With r²SCAN, we obtain for Ta2Nb2AsN3 (space group Pmm2) (-0.8% biaxial strain in the (001) plane) an energy relative to the unstrained cell of 3.034 meV/atom and a mean in-plane stress, positive in tension of -4.885 GPa.

With GGA-PBEsol, we obtain for rhombohedral perovskite potassium metaniobate ((11-20) biaxial strain, ε = +0.8%) an energy relative to the unstrained cell of 1.076 meV/atom and a mean in-plane stress, positive in tension of 1.933 GPa.

Calculations on argutite (germanium(IV) oxide) (+3% [001]/[100] shear strain) with MACE-MPA-0 (machine-learned potential) yield an energy relative to the unstrained cell of 3.777 meV/atom and a shear stress of 4.135 GPa.

With r²SCAN, we obtain for PdF4 (palladium(IV) fluoride) (space group Fdd2) (+2.4% biaxial strain parallel to (001), zero out-of-plane strain) an energy relative to the unstrained cell of 5.836 meV/atom and a mean in-plane stress, positive in tension of 2.970 GPa.

With r²SCAN, we obtain for Ta3NbCo4Ge4 (space group P-43m) (+1% strain along [110], no Poisson relaxation) an energy relative to the unstrained cell of 1.651 meV/atom and a uniaxial stress, positive in tension of 3.459 GPa.

With PET-OMat-S (machine-learned potential), we obtain for Y2In (space group P6_3/mmc) (uniaxial strain ε = +2.4% along [1-100]) an energy relative to the unstrained cell of 2.379 meV/atom and a uniaxial stress, positive in tension of 1.064 GPa.

Calculations on zinc-blende CdSe (space group F-43m) (-1% biaxial strain in the (110) plane) with bond-order (force field) yield an energy relative to the unstrained cell of 1.501 meV/atom and a mean in-plane stress, positive in tension of -0.915 GPa.

Calculations on hexagonal-diamond germanium (space group P6_3/mmc) ((11-20) biaxial strain, ε = -1.2%) with Tersoff (force field) yield an energy relative to the unstrained cell of 3.674 meV/atom and a mean in-plane stress, positive in tension of -2.213 GPa.